Simulation summary

amorphous InGaZnO4, O atom (of a hydroxyl; neighbours Ga at 1.91 Å (which has 4 O), In at 2.21 Å (6 O); H at 0.974 Å; 0.97 Å from the defect) at interstitial H (charge -1; as a hydroxyl; nearest metals Ga at 2.5 Å, Ga at 2.7 Å, In at 2.7 Å, Zn at 2.7 Å and Ga at 2.8 Å) | DFT-r2SCAN (remark: such values missed their lab check; a learned potential made the glass; it may ionize in a larger cell; metals trap two of the electrons, and in HSE06 such forms are almost never as stable as charge +1; includes a lasting rearrangement of the glass; the sign means little, as η is near 1) | oxygen-17 quadrupolar coupling C_Q: -6.06 MHz | quadrupolar asymmetry parameter η_Q: 0.94